Calculated properties

formula  symmetry  case  method  result
NaLiAl2O4(010) slab  C2/m, monoclinic  4.3 Å film  HSE06@PBE  computed band gap 4.06 eV
Sn2Ge5Si5  Pm, monoclinic  neutral interstitial hydrogen, 24-atom cell  DFT (LDA)  computed gap between filled and empty levels 0.000 eV
manganese sulfide (MnS)  Fm-3m, cubic  (110) surface plane, 6.8 Å film  DFT (LDA)  surface energy 0.97 J/m²
InAlSb2  I-42d, tetragonal  tin replacing antimony, 1 in 16  DFT-PBE  computed widest gap near the Fermi level 0.538 eV; computed gap between filled and empty levels 0.000 eV